At the rev-vdW-DF2//r2SCAN+rVV10 level, the etch step (*O)3SiF + HF(g) + H2O(g) → (*O)2SiF2 + *OH + H2O(g) (HF breaking the Si-O back bond, with H2O as the proton's relay; biaxially strained by +4%) on α-cristobalite SiO₂(101) with a single-silanol density of 4.9 × 10^14 cm⁻² (1.76 nm² cell) (remark: r2SCAN+rVV10 missed its lab check on barriers) shows a reaction barrier with respect to the adsorbed reactant of 1.07 eV, a transition state energy with respect to the separated reactants of -0.27 eV, a reverse activation barrier relative to the adsorbed products of 0.54 eV and an overall energy barrier, desorption included (largest energy rise from any state to any later state) of 1.14 eV.
According to r2SCAN+rVV10, the etch step (*Ge)3GeCl + HCl(g) → (*Ge)2GeCl2 + *GeH (HCl breaking the Ge-Ge back bond) on (111)-oriented germanium in which every top surface atom carries one H atom (1.25 nm² cell) (remark: this method missed its lab check on barriers) has a reaction barrier measured from the adsorbed initial state of 2.04 eV, a TS energy relative to isolated reactants of 1.81 eV and a reverse barrier of 1.34 eV.
According to RPBE//r2SCAN+rVV10, the etch step (*Si)2(*SiCl)SiCl + Cl(g) → (*Si)(*SiCl)SiCl2 + *Si• (Cl• breaking the Si-Si back bond; biaxially strained by -2%) on (2×1)-reconstructed Si(100) carrying one Cl on every dimer atom (1.14 nm² cell) (remark: r2SCAN+rVV10 missed its lab check on barriers; a barrierless path may exist; a lower path may exist; semilocal DFT tends to lower or remove radicals' barriers; the saddle may be that of another motion) has a transition-state energy relative to the initial state of the path of 0.50 eV.
At the r2SCAN+rVV10 level, the reaction N-H* + Ta(OEt)5 → N-Ta(OEt)4* + EtOH (first ligand exchange) on β-Si₃N₄(0001) slab with 6.0 NH₂ and 6.0 NH surface sites per nm² (1.50 nm² cell) (remark: this method missed its lab check on barriers) shows a ΔE‡ relative to the adsorbed reactants of 0.87 eV, a TS energy relative to isolated reactants of -0.60 eV, an activation barrier for the reverse reaction, starting from the adsorbed products of 0.19 eV and an overall activation energy (maximum energy increase from any state to any later state, including desorption) of 1.27 eV.